With r2SCAN, we obtain for Sc4P3S [Pm-3m] a shear modulus G of 75 GPa and an elastic modulus (E) of 182 GPa.

With r2SCAN+rVV10, we obtain for KTa3Te3 [P63/m] a formation enthalpy of -0.5 eV atom⁻¹.

With r2SCAN, we obtain for Te₇Se₂ [P2/c, no. 13] a formation enthalpy of 0.0 eV atom⁻¹.

With r2SCAN, we obtain for In₂Ca₄O [I4₁/amd, no. 141] a net spin moment of 0.0 μ_B/atom.

Calculations on W₅Nb₄La₄O₂₇ [P4/mmm, no. 123] with r2SCAN yield a formation enthalpy of -2.9 eV atom⁻¹.

Calculations on ZnBa₂P₂ [Ibam, no. 72] (carriers: both) with HSE06 with spin-orbit coupling where it matters yield a CBM effective mass of 0.51 m0.

Calculations on Cu₂KTe₂ [I4/mmm, no. 139] with r2SCAN yield a shear modulus G of 14 GPa and an elastic modulus (E) of 35 GPa.

Calculations on Al₄Mn₃Si₂C₂ [C2/c, no. 15] with r2SCAN yield a net spin moment of 0.0 μ_B/atom.

With HSE06, we obtain for Al₂GaBO₆ [Pnma, no. 62] a theoretical minimum direct energy gap of 6.40 eV.

With HSE06, we obtain for TiCa₂GeO₆ [R3, no. 146] a theoretical band gap E_g of 5.0 eV.

Calculations on NaSbTeSe [R3m, no. 160] with HSE06 yield a theoretical band gap E_g of 1.3 eV.

Calculations on BaCr2Si2O7 [Pnma] with r2SCAN+U yield a B_0 of 90 GPa.

With r2SCAN+rVV10, we obtain for Al₂MgGeAs₄ [I4̄, no. 82] a density of 3.98 g/cc and a crystal binding energy relative to isolated atoms of 3.65 eV atom⁻¹.

Calculations on the SnCo₂Zr₂Te(113) surface [P4̄m2, no. 115] (without spin polarization) with r2SCAN+rVV10 yield a γ_surf of 2.1 J m-2.

Calculations on CaTaS3 [Pnma] with r2SCAN yield a formation enthalpy of -1.6 eV atom⁻¹.

With Boltzmann equation in the hybrid HSE06+D3, we obtain for 2H-MoS₂ (temperature: 300) an average κ_L at 300 K (HSE06, BTE) of 78.44 W/(m·K), a lowest principal lattice thermal conductivity (LTC) at 300 K from an HSE06 phonon BTE calculation of 7.85 W/(m·K), a ratio of maximum to minimum directional lattice thermal conductivity at 300 K from the Boltzmann transport equation with HSE06 of 14.49, an average fractional linewidth Γ/ω at T = 300 K from the HSE06 phonon BTE of 0.15 % and a relative weight of the Wigner coherence term in κ_lat at 300 K (BTE with the HSE06 hybrid functional) of 0.08 %. Experimentally, it has a thermal conductivity of 52 W/(m K) (298 K, few-layer).